DFT results

## rocksalt ScN, neutral N vacancy (V_N), supercell of 32 atoms, under scandium-rich conditions
PET-OMat-S (machine-learned potential) results
formation energy: -0.48 eV

## Ni1 Pd1 in Pmmn, (100) surface plane, 8.1 Å slab
PBE results
surface energy per unit area: 1.77 J/m²